DFT results

clean ruthenium (0001) surface, H2 adsorbed on a full inhibitor layer of methanethiol (bound by MeSH → CH3S* + ½ H2; 6.3 per nm²), 1.57 nm² supercell
functional: r²SCAN+rVV10
shortest distance from the molecule's H to the surface's S: 3.09 Å
net Bader charge of the adsorbed molecule: -0.02 e

clean C54-TiSi2(001), H2O adsorbed on a full inhibitor layer of butanethiol (bound by BuSH → C4H9S* + H*; 5.1 per nm²), 1.57 nm² supercell
functional: r²SCAN+rVV10
remark: the slab has a lower form
shortest distance from the molecule's H to the surface's S: 2.27 Å
net Bader charge of the adsorbed molecule: -0.05 e